Formula  Space group  Method  DOS near EF (about ±0.2 eV) [states/eV per atom]
zirconium tungsten carbide Zr2W2C3  R3m, rhombohedral  WC  0.443